FeCrBr<sub>4</sub> (#7) by r²SCAN+U+rVV10 -> volume 25.9 Å³/atom